formula	system	method	remark	result
perovskite-phase GdScO$_3$	coherent (111) film at 0% biaxial strain, one P21/c domain, pseudocubic axes a, b, c from shortest to longest, 0 K, strain held constant	GGA-PBEsol	not checked against measurements; functionals give different space groups	out-of-plane dielectric constant between fields of ±1 MV/cm 27.3; induced OOP polarization at a bias field of 1 MV/cm 2.33 μC cm⁻²; out-of-plane energy storage density at 1 MV/cm 1.16 J/cm³
Hf on W's site in amorphous Ni55W45	mean over sites	PBEsol on r2SCAN geometries	the same calculation in r2SCAN missed its lab check; a learned potential made the glass; only 1 site gave a value; sites were chosen for an easy hop of the host's atom	difference in vacancy-mediated diffusion activation energy from W self-diffusion, taken as barrier difference less vacancy binding energy -0.88 eV
amorphous phase of ZrO$_2$	reaction Zr-O + H2S → Zr-SH + H-O of one molecule with one Zr-O bond, representative scissile bond of 2.04 Å, attacked Zr center 6-fold coordinated by O, departing O 3-fold by Zr, angled 106° and 142° from that bond	transition-state theory on r2SCAN+rVV10	not checked against measurements; a learned potential made the glass; other bonds change too; may be several orders of magnitude too high; the search is unsure in glasses with a metal; the attacked bond doesn't fully break; no tunnelling or back reaction	base-10 logarithm of the unimolecular rate constant in s⁻¹ for reaction of the pre-reactive complex at 25 °C 2.7; log10 of the reaction rate per bond in s⁻¹ at 25 °C, in equilibrium with the gas at 1 bar -45.1
(001)-oriented monoclinic HfO$_2$ on amorphous SiO$_2$	Si atom (bonded to 3 O at 1.61 to 1.67 Å and 1 Si at 2.47 Å; 1.3 Å from the defect's centre; 5.0 Å into the amorphous SiO2 from the interface) at an O vacancy (charge 0; 4.9 Å into the amorphous SiO2 from the interface) in a stack	r2SCAN ΔSCF on HSE06 geometries	atoms' shifts narrowly missed their lab check; one small model of the interface; the frozen core made Si's shifts 12% too large in test molecules	defect-induced shift in the Si 2p binding energy of the same atom -0.58 eV
reaction Ti(CH3NCH2)(N(CH3)2)3* → Ti(N(CH3)2)3* + CH3NCH2* on Si/Ti-terminated C54-TiSi2(131) (axes a < b < c)	-	r2SCAN+rVV10//rev-vdW-DF2	this method puts whole depositions too far uphill	ΔE of reaction with adsorbates at infinite separation -1.33 eV
(0001)-oriented α-Al$_2$O$_3$ with a hydroxylated surface (15.3 bridging OH sites/nm²)	band of the bend of OH bonded to two Al and Ru (the lower in wavenumber of 2 such; one mode per cell) at the reacting site after the step Ru(dmbd)(CO)3 → Ru(dmbd)(CO)2* + CO (dmbd = 2,3-dimethylbutadiene), cell area 1.4 nm²	rev-vdW-DF2	not checked against measurements; the product may have lower forms	IR band intensity per simulation cell (electric field along the surface normal) 0.1 km/mol
amorphous In-Ga oxide (In:Ga = 2:1)	O atom (bonded to 4 In at 2.08 to 2.32 Å), defect-free, quenched sample 3	HSE06 on r2SCAN geometries	such values missed their lab check; a learned potential made the glass	C_Q (e²qQ/h) of ¹⁷O -0.69 MHz
tetragonal (P42/nmc) HfO2 with N on 3.12% of the anion sites and compensating vacancies on 1.56% of the O sites	clamped to the polar phase's (001) plane at 0% biaxial strain, in its own lowest orientation, Hf32O61N2 cell	HSE06 on r2SCAN+rVV10 geometries	the same calculation in r2SCAN+rVV10 missed its lab check; the tetragonal cell is distorted, and is tetragonal only on average	ΔE relative to the polar Pca2_1 film 58.4 meV per formula unit